Crystal & Case & Functional & Remark & Harmonic vibrational wavenumber ν̃ [cm-1] \\
\hline
(101)-oriented alpha-cristobalite SiO$_{2}$ with 4.9 Q3 Si-OH surface sites per nm² & band of the bend of OH bonded to Si (mixed with the Si-O stretch of OH bonded to Si; motion of the slab's own bonds; one mode per cell) at the reacting site after the step Hf-O-H* + SiMe3(NMe2) → Hf-O-SiMe3* + HNMe2 (earlier: HfCl4 binds at O-H and loses Cl as HCl, then H2O replaces the grafted group's Cl with OH, releasing HCl (three times)), cell area 1.6 nm² & rev-vdW-DF2 & such values missed their lab check in r2SCAN+rVV10; another conformer than in r2SCAN+rVV10; the product may have lower forms & 1039 \\